DFT results

crystal & symmetry & functional & remark & alloy formation enthalpy from the Pm parent compounds Pt$_2$IrNiSi$_4$ and Pt$_2$RuNiSi$_4$ [meV atom⁻¹] \\
\hline
Pt4RuIrNi2Si8 & Cm & r²SCAN & doubtful: it includes the strain energy of another functional's geometry & 0.312 \\